First-principles data

Crystal	Symmetry	Method	Result
Zr4Ni2Al5	P2/m	r²SCAN	zirconium 4d occupation number per atom 3.2; Zr 4d-band center vs. EF (occupied states) -2.19 eV; nickel 3d occupation number per atom 8.8; Ni 3d-band center vs. EF (occupied states) -2.51 eV; aluminum 3p occupation number per atom 2.3; Al 3p-band center vs. EF (occupied states) -2.75 eV
PuRbO4	P2_1/c, No. 14	r²SCAN	distance between the nearest plutonium and oxygen atoms 1.80 Å; distance between the nearest rubidium and oxygen atoms 2.86 Å
Ag2Cs4AsP	Amm2, No. 38	r2SCAN+rVV10	effective hole mass parallel to b 0.91 m₀; hole eff. mass (a direction) 2.0 m₀; effective mass of holes in the c direction 3.1 m₀
SrPdPtGa2	P4/nmm	r²SCAN	computed E_gap with SO coupling 0.00 eV
mitrofanovite Pt3Te4	R-3m	r2SCAN+rVV10	stiffness matrix element C11 161 GPa; stiffness matrix element C12 64.4 GPa; stiffness matrix element C13 39.4 GPa; stiffness matrix element C33 62.0 GPa; stiffness matrix element C44 34.8 GPa; stiffness matrix element C14 18.9 GPa
ZrHf2B6	P6/mmm, No. 191	r²SCAN	hafnium 5d occupation number per atom 3.0; Hf 5d-band center vs. EF (occupied states) -4.32 eV; zirconium 4d occupation number per atom 3.0; Zr 4d-band center vs. EF (occupied states) -3.80 eV; boron 2p occupation number per atom 2.5; B 2p-band center vs. EF (occupied states) -5.21 eV
BaZnCl4	Pbcn	r2SCAN+rVV10	shear modulus 11.3 GPa; tensile modulus 30.0 GPa; Poisson ratio (ν) 0.33; density 3.42 g cm⁻³; inverse volume compressibility 28.2 GPa; elastic anisotropy index Aᵁ 0.57
Sc6O	Pnma, No. 62	r²SCAN	ΔHf -0.9 eV per atom
TiMn2S6	C2/m, No. 12	r2SCAN+rVV10	bulk modulus B 38 GPa
Gd3S4	I-43d	r²SCAN	mean Bader charge on gadolinium atoms 1.81 e; mean Bader charge on sulfur atoms -1.36 e
SnSr6O8	Fm-3m, No. 225	r²SCAN	energy above hull (E_hull) 31 meV atom⁻¹; cohesive energy per atom 5.24 eV per atom; density 4.93 g cm⁻³; ΔHf (incl. SOC) -2.788 eV per atom
LiAlI4O12	P-1, No. 2	HSE	computed minimum direct band gap 5.06 eV; computed E_gap with SO coupling 4.84 eV; computed Eg^dir (with SOC) 4.96 eV